Computed values

formula; space group; method; remark; maximum zone-center phonon frequency (no LO-TO splitting) [cm^-1]
tetragonal AlReSi; I4mm; r2SCAN meta-GGA; without LO-TO splitting; 481